DFT results

## V_O + 2H near the interface of a-Al2O3 on bixbyite In2O3(001), 0.0 Å into the bixbyite In2O3 from interface 1
TASK results
remark: one site in one model; one charge is only metastable; the passivant doesn't stay bonded at the defect; its depth differs with its charge; the same calculation in HSE06 missed its lab check
+3/+2 transition level above the VBM of bixbyite In2O3: -1.04 eV